compound; space group; case; functional; remark; result
Pca2_1 ZrO₂ (011) slab in vacuum (8 cation layers); -; polar axis along c, under +3% biaxial strain, clean surfaces labeled by the as-cut polarization; r2SCAN+rVV10; not checked against measurements; parent-crystal energy at the film's strain, referenced to the bulk monoclinic P21/c phase at zero strain 96.5 meV per cation
gaseous SiCl2(py); -; name: dichloro(pyridine)silicon; ωB97X-D3(BJ); -; "charge on the Si atom from Hirshfeld population analysis (HPA) 0.09 e; partial charge per Cl atom (Hirshfeld) -0.22 e; Hirshfeld charge on the pyridine ligand 0.35 e"
c-Si; -; point defect C_Si, minimum-energy configuration at every charge state; DD-r2SCAN; -; triply degenerate eigenvalue of the elastic dipole tensor (q = 0, > 0 for dilatation of the crystal) -15.5 eV
a-GaZnO (Ga:Zn = 1:1); -; "O atom (neighbours Ga at 1.89 Å (which has 3 O), Zn at 1.99 Å (4 O), Zn at 1.99 Å (4 O), Zn at 2.11 Å (4 O); 3.16 Å from the defect) at an O vacancy holding one H (charge 0; as H on metal; the missing O was bonded to 2 Ga and 1 Zn; nearest metals Ga at 1.9 Å, Ga at 1.9 Å, Zn at 2.0 Å, Ga at 3.6 Å and Ga at 3.6 Å)"; r2SCAN; "not checked against measurements; a learned potential made the glass; it may ionize in a larger cell; this form is never the stable one in HSE06"; "Fermi contact coupling A_iso of ¹⁷O -81.0 MHz; principal ¹⁷O hyperfine coupling constant of smallest magnitude -72.7 MHz; oxygen-17 principal hyperfine parameter A of intermediate magnitude -72.9 MHz; principal ¹⁷O hyperfine coupling constant of largest magnitude -97.5 MHz"
CHNH/Pt(111); -; -; optB88-vdW//rev-vdW-DF2; the same calculation in rev-vdW-DF2 missed its lab check; formation energy relative to CH₄(g), NH₃(g) and H₂(g) 1.11 eV
zinc-blende GaSb; F4̄3m, No. 216; point defect Al_Ga, N_defect = 1E+20 cm-3, zero defect charge; HSE06 (partly with r2SCAN force constants) + T-matrix and Boltzmann transport; the same calculation in r2SCAN missed its lab check; "mean inverse phonon lifetime at 0.5 THz from the defect mass difference alone 0.0061 ns⁻¹; mean inverse phonon lifetime at 1 THz from the defect mass difference alone 0.12 ns⁻¹; mean inverse phonon lifetime at 1.5 THz from the defect mass difference alone 1.5 ns⁻¹; mean inverse phonon lifetime at 2 THz from the defect mass difference alone 8.6 ns⁻¹; mean inverse phonon lifetime at 3 THz from the defect mass difference alone 6.2 ns⁻¹"
pristine Ru(0001); -; "reaction Hf(NMe2)4 → Hf(NMe2)3* + NMe2* (Hf(NMe2)4 = tetrakis(dimethylamido)hafnium) at a full inhibitor layer of 3-hexyne (bound by hexyne → C6H9* + ½ H2; 3.2 per nm²), at a gas pressure of 10 Pa, in a 1.57 nm² simulation cell"; transition-state theory on r2SCAN+rVV10; "not checked against measurements; from a constrained structure, not a true saddle; the final products' energy is unknown; with estimated vibrations"; "base-10 logarithm of the per-site net rate in s⁻¹ at 150 °C, assuming no competing reactions -35.9; base-10 logarithm of the per-site net rate in s⁻¹ at 250 °C, assuming no competing reactions -30.4; base-10 logarithm of the per-site net rate in s⁻¹ at 350 °C, assuming no competing reactions -26.5"
single gas-phase pair of neutral Te and Bi atoms; -; zero of energy at infinitely separated atoms, lowest electronic state obtained; scalar-relativistic PBE0; "not checked against measurements; lacks spin-orbit coupling, which matters here"; "two-body interaction energy at 1.2 Å separation 161.1 eV; two-body interaction energy at 1.3 Å separation 106.7 eV; two-body interaction energy at 1.4 Å separation 71.41 eV; two-body interaction energy at 1.5 Å separation 47.88 eV; two-body interaction energy at 1.6 Å separation 31.87 eV; two-body interaction energy at 1.8 Å separation 13.04 eV"
a-GaZnO (Ga:Zn = 1:2); -; "Zn atom (neighbours O at 1.87, 1.96, 2.02 and 2.05 Å; nearest metal Zn at 2.76 Å; 4.53 Å from the defect) at an O vacancy (charge +1; the missing O was bonded to 1 Ga and 3 Zn; nearest metals Zn at 1.6 Å, Zn at 1.9 Å, Zn at 2.2 Å, Ga at 3.2 Å and Zn at 3.2 Å)"; HSE06 on r2SCAN geometries; "a learned potential made the glass; this form is never the stable one in HSE06"; "l = 0 component of the spin population in the atom's PAW augmentation sphere 0.004 electrons; p-electron spin moment of the atom within its PAW sphere 0.003 electrons; local d spin magnetization in the PAW sphere 0.001 electrons"
ZnGaInO₄; P2/m, No. 10; point defect Va_Ga, cation-ordered structure, total magnetic moment 1 μB for q = -2 and 0 μB for q = -3; HISS; "one charge is never the lowest (negative U); the same atoms are lower as another defect; from an extrapolated curve; such barriers missed their lab check, and real ones can be far lower"; ΔE_b for hole capture, q = -3 (classical, from potential energy curves along the configuration coordinate) 0.24 eV
gas-phase electron-impact dissociative ionization e + MoHF₄ → MoHF₃⁺ + F + 2e; -; -; ωB97M-V//ωB97X-D3(BJ); not checked against measurements; 0 K thermochemical limit for the reaction 13.35 eV
amorphous Ta₂O₅ surface with an OH density of 4.7 nm⁻²; -; reaction O-H* + MoOCl4 → O-MoOCl3* + HCl, supercell area of 1.27 nm²; HSE06-D3(BJ)//r2SCAN+rVV10; "r2SCAN+rVV10 missed its lab check on barriers; a lower path may exist; a proton moves first, over the path's highest saddle; one patch of a glass that a learned potential made; other bonds change too; the slab has a lower form"; transition-state energy (relative to the separated reactants, after a proton's move) -1.59 eV
Mn substituting for Si at the Σ11 (113)[1-10] symmetric tilt grain boundary in fluorite CoSi2; -; one solute atom per 0.94 nm²; PBEsol; "not checked against measurements; the fracture surfaces are metastable"; Rice-Wang ΔW_sep per solute, no solute migration to a better surface site after cleavage (< 0 embrittling) 0.39 eV
reaction Rh(Me-amd)* + H* → Rh* + HMe-amd* on Al/Rh-terminated RhAl(110); -; HMe-amd: N,N'-dimethylacetamidine, Me-amd: N,N'-dimethylacetamidinate; rev-vdW-DF2; "the saddle is only one stage's, and another may be higher; a lower path, on which other bonds change too, may exist; DFT didn't follow the whole path"; "breaking Rh-N bond distance at the TS 2.16 Å; N-H bond length in the transition state (forming bond) 1.51 Å; transition-state imaginary-mode wavenumber with immobile slab atoms, sign dropped 750 1/cm; transition-state net Bader charge of the adsorbate -1.03 e; ZPE(TS) − ZPE(reactant state) -0.03 eV"
process e⁻ + Zn(CF₃)₂ → Zn(CF₃)⁻ + CF₃ (DEA, gas phase); -; -; PBE0-D3(BJ)//ωB97X-D3(BJ); not checked against measurements; 0 K thermochemical limit for the reaction 1.21 eV
initially bare wurtzite ZnO(101̄0) in which 8.9 O per nm² have been substituted by S; -; reaction O(surface) + 1/2 S2(g) → S(surface) + 1/2 O2(g), cell area 1.34 nm²; HSE06//r2SCAN+rVV10; "not checked against measurements; a rebuilt layer, which a real surface needn't reach"; cumulative average reaction energy up to this coverage, starting from zero 0.74 eV